slab model of the orthorhombic Pca21 Hf0.5Zr0.5O2 (010) surface (free-standing, 6 cation layers), polar axis c, Hf and Zr in alternate planes, at -3% biaxial strain, bare / r²SCAN+rVV10 (remark: this method missed its lab check; it may have no barrier to the lower form; only metastable) / percent change in the distance between cation planes 2 and 3 with respect to the bulk (counting inward from each surface and averaging the two): 0.0 % / percent change in the distance between cation planes 3 and 4 with respect to the bulk (counting inward from each surface and averaging the two): 0.1 %
interfacial O vacancy in the SiO2/Si(001) model 3, 5.7 Å into the amorphous SiO2 from interface 1, total charge 0, reaction: Si-Si + H2O → Si-OH + H-Si / HISS + transition-state theory with a kT/h prefactor (remark: one path at one site in one model; not checked against measurements) / decadic logarithm of the forward rate constant in 1/s, corrected for zero-point energy, at 125 °C: -0.6 / decadic logarithm of the forward rate constant in 1/s, corrected for zero-point energy, at 400 °C: 5.2 / log10 of the backward rate constant in s⁻¹, including ZPE correction, at 125 °C: -30.0 / log10 of the backward rate constant in s⁻¹, including ZPE correction, at 400 °C: -12.2
amorphous Ga-Zn-O with Ga:Zn = 2:1, Ga atom (neighbours O at 1.88, 1.92, 1.92 and 1.96 Å; H at 1.69 Å; nearest metal Zn at 2.80 Å; 1.69 Å from the defect) at interstitial H (charge -1; as H on metal; nearest metals Ga at 1.7 Å, Ga at 1.8 Å, Zn at 2.7 Å, Zn at 3.0 Å and Ga at 3.1 Å) / LAK on r²SCAN geometries (remark: such values missed their lab check; a learned potential made the glass; usually not the lowest form at this charge) / NQCC C_Q for Ga-71: 11.6 MHz / η_Q: 0.80
H-terminated Si(110) (one H per surface Si atom), etch step H2O2(g) → H2O (near the surface, with no covalent bond to it) + O (on the site's own Si and its neighbour Si), with the surface's Si-Si (the named bond) parted (the first reaction of H2O2 near the Si-Si chain bond of (*Si)(*SiH)2Si(OH)), 1.25 nm² cell / r²SCAN+rVV10 (remark: this method missed its lab check on barriers; a structure isn't fully relaxed; another bond may react more easily) / ΔE‡ relative to the adsorbed reactants: 0.75 eV / relative TS energy (separated reactants = 0): 0.33 eV / reverse barrier height: 5.47 eV
bare monoclinic HfO2(001), surface Hf atom (bonded to 5 O, and to O and F of the adsorbate; 1.2 Å below the adsorbate-free surface's top heavy atom) beside reacted hexafluoroacetylacetone (enol) (split into C5HF6O2 (on Hf and O) and H (on O)), coverage 0.95 per nm² / r²SCAN ΔSCF on r²SCAN+rVV10 geometries (remark: its lab check passed, but had no case like this; the surface is metastable, as it has a lower form; its calibration, in a metal, may not carry over; other products may be lower; less sure for a transition metal in a compound) / Hf 4f7/2 BE (vs. E_vac of the adsorbate-free surface, one-point calibration to experiment): 22.18 eV
Ni (space group Fm-3m, No. 225), free-standing 1.21 nm thick (100) film, 7 atomic layers / RPBE on rescaled PBEsol geometries / N(E_F): 1.70 states/(eV atom)
ZrSiO4 (space group I41/amd, No. 141), (P_Si + La_Zr) complex, charge 0, atom: O with 1 P at 1.53 Å, 1 Zr at 2.26 Å and 1 La at 2.51 Å, 1.5 Å from the defect / r2SCAN / ground-state q_Bader(O): -1.50 e / change in O Bader charge relative to the perfect crystal: -0.02 e
clean β-Ga2O3(010) surface, band of the rock of CH3 bonded to N (the 2nd highest in wavenumber of 3 such; one mode per cell) at the reacting site after the step SiMe3(NMe2) → SiMe3* + NMe2*, 1.4 nm² cell / PBEsol (remark: not checked against measurements; the product may have lower forms) / IR intensity per cell from the dynamic dipole normal to the surface: 0.0 km/mol
amorphous InGaZnO_x (In/Ga/Zn molar ratio 2/1/2), O atom (neighbours Zn at 2.05 Å (which has 4 O), In at 2.10 Å (4 O), In at 2.15 Å (6 O), In at 2.17 Å (4 O); 2.68 Å from the defect) at an O vacancy with one H 2.2 Å away (charge -1; as H on metal; the missing O was bonded to 3 In and 1 Ga; the metals nearest to the vacant site are Ga at 1.6 Å, In at 2.2 Å, In at 2.5 Å, In at 2.5 Å and Ga at 3.4 Å) / HSE06 ΔSCF on r²SCAN geometries (remark: not checked against measurements; a learned potential made the glass; it may ionize in a larger cell; metals trap two of the electrons, and in HSE06 such forms are almost never as stable as charge +1; without the cell's charged background, about 0.2 eV higher per unit of positive charge) / oxygen 1s core-level binding energy minus its mean value in the film without defects: 0.78 eV
Al4Sb3As (space group P-43m), Ta on Al's site, an ordered alloy / HSE06 / most positive stable charge: 1 e / lowest thermodynamically stable charge state: 0.00 e
HfO2/SiO2/(001) Si heterostructure, O atom (bonded to 1 Si at 1.69 Å and 2 Hf at 2.08 to 2.31 Å; 2.5 Å from the defect's centre; 0.2 Å into the amorphous SiO2 from the SiO2/HfO2 interface nearest the channel's upper face) at an O vacancy (charge 0; 2.1 Å into the amorphous SiO2 from the SiO2/HfO2 interface nearest the channel's upper face) in a stack / r²SCAN ΔSCF on HSE06 geometries (remark: atoms' shifts narrowly missed their lab check; one small model of the interface) / O 1s XPS chemical shift from the mean line inside the amorphous SiO2 on the top face of the channel in the defect-free stack: -0.53 eV
reaction Mo(PhEt)2* → Mo(cyclo[C(CHCH3)CHCHCHCHCH])(PhEt)* + H* on Mo(321) precovered with 0.6 PhEt per nm², 1.67 nm² cell, PhEt: ethylbenzene / harmonic transition-state theory on optB88-vdW//rev-vdW-DF2 (remark: the same calculation in rev-vdW-DF2 missed its lab check on clean surfaces' barriers; any barrier to entering the layer is left out; may be too fast, as any rise to the separated fragments isn't counted) / log₁₀ of the reaction probability per gas-surface collision at 300 °C, without blocking by the layer: 0.0
rutile TiO2 (space group P42/mnm), Co on Ti's site, charge +2, spin 3/2, about Cs symmetry, nucleus: O with 1 Co at 1.83 Å and 2 Ti at 2.17 to 2.20 Å, with the most spin, mean of 2 alike / HSE06 (remark: a lower, rearranged state exists) / PAW-sphere p spin population of the atom: 0.679 electrons
alpha-cristobalite SiO2 (101) surface, single silanol coverage 4.9 /nm², reaction O-Hf(NEt2)3* + H → O-Hf(NEt2)2* + HNEt2 (ligand's removal by a hydrogen atom; following O-H* + Hf(NEt2)4 → O-Hf(NEt2)3* + HNEt2; the grafted Hf is bonded to one O and one OH of the surface), 1.63 nm² cell / r²SCAN+rVV10 (remark: the surface has already gained unpaired spins) / zero-point vibrational contribution to ΔE_ads in the pre-reaction state: 0.16 eV
clean amorphous Al2O3 surface, one impact of a neutral 50 eV Ar atom, incident along the normal, aimed at a point 0.1 Å from the highest Al atom, on a line that passes 0.10 Å from Al 0.5 Å below the top and 1.69 Å from O at the top, slab at 0 K, depths below the host's highest atom, negative above it / r²SCAN molecular dynamics (remark: one trajectory, not a mean; a learned potential made the glass) / net potential-energy increase ΔE_p after 39.1 fs: 22.02 eV / net potential-energy increase ΔE_p after 65.2 fs: 25.14 eV / net potential-energy increase ΔE_p after 89.1 fs: 25.66 eV / net potential-energy increase ΔE_p after 113.2 fs: 26.44 eV / net potential-energy increase ΔE_p after 136.3 fs: 24.28 eV / net potential-energy increase ΔE_p after 177.3 fs: 22.13 eV
amorphous InGaZnO_x (In/Ga/Zn molar ratio 3/2/1), In atom (bonded to 6 O; 3.96 Å from the defect) at an O vacancy holding one H (charge +1; as H on metal; the missing O was bonded to 2 In, 1 Ga and 1 Zn; nearest metals Ga at 1.9 Å, Zn at 2.1 Å, In at 2.3 Å, In at 2.7 Å and In at 3.2 Å) / HSE06 on r²SCAN geometries (remark: such values missed their lab check, which had only other elements; a learned potential made the glass) / ¹¹⁵In nuclear quadrupole coupling constant (C_Q): -169 MHz